Computed values

| Crystal | Symmetry | Case | Functional | Remark | Result |
|---|---|---|---|---|---|
| Ti-In compound Ti4In | - | (010) surface slab, film thickness ca. 8 Å, Miller indices {001} in the underlying tetragonal lattice, Sn substitution at the outermost In positions | DFT-r2SCAN | - | density of states within about 0.2 eV of the Fermi energy 0.858 states/eV per atom; spin polarization around the Fermi energy 31.41 %; highest spin magnetic moment among all atomic sites 1.312 μB |
| titanium tantalum niobium carbide Ti2TaNbC3 | R3m | (11-20) surface, 6.2-Å-thick slab | DFT-PBEsol | - | density of states within about 0.2 eV of the Fermi energy 0.679 states/eV per atom |
| Mn-Ir compound MnIr3 | P-6m2 | (11-20) surface, 6.7-Å-thick slab | DFT-r2SCAN | doubtful | density of states within about 0.2 eV of the Fermi energy 1.062 states/eV per atom; spin polarization around the Fermi energy 16.30 %; highest spin magnetic moment among all atomic sites 3.874 μB |
| Mg-Y-Ir-Zn compound MgY3Ir3Zn2 | Amm2 | (010) surface, 12.2-Å-thick slab | r2SCAN+SOC | - | density of states within about 0.2 eV of the Fermi energy 0.395 states/eV per atom |
| cesium rhodium arsenide CsRh2As2 | I4/mmm | (101) surface, 7.7-Å-thick slab | DFT-PBEsol | - | density of states within about 0.2 eV of the Fermi energy 0.753 states/eV per atom |
| Sc-Rh-Ga compound Sc3RhGa2 | P4/mmm | - | vdW-DF3-opt1 | - | density of states within about 0.2 eV of the Fermi energy 0.526 states/eV per atom |
| Mg3Ir2Ag | P4/mmm | - | MS-PBEl | - | density of states within about 0.2 eV of the Fermi energy 0.330 states/eV per atom |
| Y6AsN2S2 | C2/m | (110) surface, 5.3 Å film | DFT-HSE06 | - | density of states within about 0.2 eV of the Fermi energy 0.517 states/eV per atom |
| ordered Mn2Ga0.5Al2.5 | C2/m | - | AM05 | - | density of states within about 0.2 eV of the Fermi energy 0.599 states/eV per atom; spin polarization around the Fermi energy -26.95 %; highest spin magnetic moment among all atomic sites 2.456 μB |
| Ag-Cu compound Ag8Cu | P-1 | - | vdW-DF3-opt1 | - | density of states within about 0.2 eV of the Fermi energy 0.255 states/eV per atom |
| scandium aluminum silicide ScAl2Si2 | P-3m1 | (0001) surface, 12.3-Å-thick slab | HSE12 | doubtful | density of states within about 0.2 eV of the Fermi energy 0.330 states/eV per atom |
| Ta-W-Mo compound TaW4Mo5 | P4/mmm | (101) surface, 12.4-Å-thick slab | DFT-HSE06 | doubtful | density of states within about 0.2 eV of the Fermi energy 0.502 states/eV per atom |
| indium copper cobalt antimonide In3Cu2Co2Sb3 | P3m1 | (11-20) surface, 6.2-Å-thick slab | DFT-r2SCAN | - | density of states within about 0.2 eV of the Fermi energy 0.440 states/eV per atom |
| Pd-Ag compound Pd8Ag | - | (100) surface slab, t_film ≈ 8 Å, surface ∥ parent {110}_cubic, outermost Pd → Co | DFT-r2SCAN | - | density of states within about 0.2 eV of the Fermi energy 0.616 states/eV per atom; spin polarization around the Fermi energy -59.63 %; highest spin magnetic moment among all atomic sites 2.267 μB |
| (11-20)-oriented Hf4BiAsP2 surface | P-6m2 | 5.6-Å-thick slab | DFT-r2SCAN | - | density of states within about 0.2 eV of the Fermi energy 0.331 states/eV per atom |
| Ba-Rh compound Ba2Rh | P-3m1 | (11-20) surface, 4.4-Å-thick slab | DFT-HSE06 | - | density of states within about 0.2 eV of the Fermi energy 0.941 states/eV per atom |
| Zr-Pd-Ag compound ZrPdAg | I4mm | (100) surface, 8.7-Å-thick slab | rev-vdW-DF2 | - | density of states within about 0.2 eV of the Fermi energy 0.939 states/eV per atom |
| Ag-Al compound AgAl4 | I4/mmm | - | DFT (LDA) | doubtful | density of states within about 0.2 eV of the Fermi energy 0.335 states/eV per atom |
| tantalum tungsten carbide Ta4WC5 | - | (100) surface slab, t_film ≈ 14 Å, surface ∥ parent {211}_cubic, outermost Ta → Hf | HISS | - | density of states within about 0.2 eV of the Fermi energy 0.235 states/eV per atom |
| Fe2Co2Ge | - | (0001) film, about 12 Å thick (on the ordered crystal's own axes), with Ru for the outermost Fe | DFT-PBEsol | - | density of states within about 0.2 eV of the Fermi energy 0.895 states/eV per atom; spin polarization around the Fermi energy -38.77 %; highest spin magnetic moment among all atomic sites 2.440 μB |
| niobium molybdenum sulfide NbMo3S8 | Cm | two-dimensional crystal, 1 layer thick | HSE12s | - | density of states within about 0.2 eV of the Fermi energy 0.197 states/eV per atom |
| Hf-Mo-Pd compound Hf2MoPd | P4/mmm | (110) surface, 4.7-Å-thick slab | MS1 | - | density of states within about 0.2 eV of the Fermi energy 1.133 states/eV per atom |
| iron rhodium selenide FeRhSe2 | P-4m2 | two-dimensional crystal, 1 layer thick | rev-vdW-DF2 | - | density of states within about 0.2 eV of the Fermi energy 0.436 states/eV per atom |
| Be-Hf compound Be2Hf | P6/mmm | (11-20) surface, 5.7-Å-thick slab | r2SCAN+rVV10 | - | density of states within about 0.2 eV of the Fermi energy 0.803 states/eV per atom |
| iridium silicide Ir2Si | Pnma | (100) surface, 7.9-Å-thick slab | DFT (LDA) | - | density of states within about 0.2 eV of the Fermi energy 0.769 states/eV per atom |
| Zr-Pd-Ga compound Zr2PdGa | P4/mmm | (110) surface, 10.7-Å-thick slab | r2SCAN+SOC | - | density of states within about 0.2 eV of the Fermi energy 0.754 states/eV per atom |
| V-Co-Ni compound VCo3Ni4 | I4/mmm | - | BEEF-vdW | - | density of states within about 0.2 eV of the Fermi energy 1.153 states/eV per atom; spin polarization around the Fermi energy -46.20 %; highest spin magnetic moment among all atomic sites 1.723 μB |
| indium cobalt nickel antimonide In2CoNiSb2 | R3m | (11-20) surface, 6.5-Å-thick slab | HSE12 | - | density of states within about 0.2 eV of the Fermi energy 0.447 states/eV per atom |
| Rh4Zn3Sb | I4/mmm | (100) surface, 6.5 Å film | DFT (LDA) | - | density of states within about 0.2 eV of the Fermi energy 0.593 states/eV per atom |
| Ba-Pt-Bi compound BaPtBi3 | Pmn2_1 | - | r2SCAN+D3(BJ) | - | density of states within about 0.2 eV of the Fermi energy 0.450 states/eV per atom |
| W-Ni compound WNi2 | - | (110) surface slab, film thickness ~11 Å, {111}-oriented with respect to the parent cubic axes | DFT-HSE06 | - | density of states within about 0.2 eV of the Fermi energy 0.444 states/eV per atom |
| (11-20)-oriented delta-Pd2Al3 surface | - | 8.4-Å-thick slab | optB88-vdW | doubtful: the k-mesh, or the interpolation on it, may be too coarse | density of states within about 0.2 eV of the Fermi energy 0.389 states/eV per atom |